Calculated properties

## K<sub>2</sub>ScSe<sub>4</sub>Y (P2/m, No. 10)
the Bethe-Salpeter equation (on r2SCAN's bands) results
E<sub>b</sub>^BSE (lowest singlet exciton): 0.245 eV
energy difference ΔE between the first non-dark singlet state and the lowest singlet state: 0.000 meV
singlet–triplet exchange splitting of the lowest exciton: 28.7 meV

## orthorhombic LiCeNF2 (Cmcm)
the Bethe-Salpeter equation (on r2SCAN's bands) results
E<sub>b</sub>^BSE (lowest singlet exciton): 0.669 eV
E(first bright exciton) − E(S<sub>1</sub>): 0.000 meV
total oscillator strength of the first bright excitonic transition: 0.67 per nm³
oscillator strength of the first bright exciton along its strongest polarization direction: 2.0 per nm³
singlet–triplet exchange splitting of the lowest exciton: 102.8 meV